MnCoIrGa (space group #216) by r²SCAN => interband ε2 (0.5 eV) 30, interband ε2 (0.75 eV) 23, interband ε2 (1 eV) 17, interband ε2 (1.25 eV) 20, interband ε2 (1.5 eV) 18, interband ε2 (2 eV) 23